Calculations on the reaction [C6H6N]* + Ir(MeCp)(chd) → MeCp* + [C6H6N]Ir(chd) (Ir(MeCp)(chd) = (1,3-cyclohexadiene)(methylcyclopentadienyl)iridium) at a full inhibitor layer of aniline (bound by aniline → C6H6N* + ½ H2; 5.4 per nm²), less one molecule per cell, on Cu(111) (clean surface) (A = 1.48 nm², P = 10 Pa) with transition-state theory on r2SCAN+rVV10 (remark: not checked against measurements; with estimated vibrations) yield an Arrhenius-form activation energy for release of the gaseous product from the surface at 250 °C of 1.32 eV, a log10 of the prefactor of desorption of the gaseous product in s⁻¹ at 250 °C of 16.9 and a log10 k in s⁻¹ for the product desorption step at 250 °C of 4.2. Calculations on the reaction [C6H5N]H* + Y(MeCp)3 → [C6H5N]Y(MeCp)2* + MeCpH (Y(MeCp)3 = tris(methylcyclopentadienyl)yttrium) at a full inhibitor layer of aniline (bound by aniline → C6H6N* + ½ H2; 4.5 per nm²) on bare TiN(100) surface (A = 1.78 nm², P = 10 Pa) with transition-state theory on r2SCAN+rVV10 (remark: not checked against measurements; from a constrained structure, not a true saddle; with estimated vibrations) yield a log10 of the frequency factor for reaction of the adsorbed molecule in s⁻¹ at 250 °C of 13.3 and a lg(k/s⁻¹) for the reaction starting from the adsorbed state, 250 °C of -37.3. With transition-state theory on HSE06-D3(BJ)//r2SCAN+rVV10, we obtain for the reaction Hf(NMe2)4 → HfC8H24N4(H)* (in which the surface's O-H bond parts, with what it took from the surface in brackets; Hf(NMe2)4 = tetrakis(dimethylamido)hafnium) at a full inhibitor layer of phenylphosphonic acid (bound by PhPO3H2 + OH* → PC6H5O3* + H* + H2O; 3.3 per nm²) on amorphous HfO₂ surface with an OH density of 6.7 nm⁻² (A = 1.19 nm², P = 10 Pa) (remark: not checked against measurements; one patch of a glass that a learned potential made; with estimated vibrations) a lg(k/s⁻¹) for the reaction starting from the adsorbed state, 250 °C of -2.4. With optB88-vdW//r2SCAN+rVV10, we obtain for the reaction Hf(NMe2)4 → Hf(NMe2)3* + NMe2* (Hf(NMe2)4 = tetrakis(dimethylamido)hafnium) at a full inhibitor layer of butanethiol (bound by BuSH → C4H9S* + ½ H2; 5.3 per nm²), less one molecule per cell, on O-precovered W(110) (θ = 0.5 ML, threefold hollows, 2×1 structure) (A = 1.70 nm² per cell) (remark: not checked against measurements; from a constrained structure, not a true saddle; the reference layer relaxed to a lower form) an ETS relative to the separated reactants of 2.28 eV and an energy barrier with respect to the adsorbed state of 3.12 eV.